DFT results

Crystal  Space group  System  Method  Remark  Result
Ga$_{2}$Au$_{2}$MgSr(10$\bar{1}$0) slab  P$\bar{3}$m1  slab thickness = 3.9 Å  HSE06  -  calculated band-gap energy 0.00 eV
Al$_{3}$Fe$_{2}$Ru(110) slab  P4/mmm  slab thickness = 8.2 Å  HSE06  doubtful: it includes the strain energy of another functional's geometry  surface energy γ 1.54 J m-2
K3BAs2  C2/c  (110) surface, 19.0 Å film  PBEsol  -  valence band maximum below the vacuum level 2.93 eV
Co$_{2}$Sc$_{5}$As  Fmmm  -  r2SCAN  -  a-axis lattice constant 9.402 Å; lattice parameter b 9.402 Å; c 13.45 Å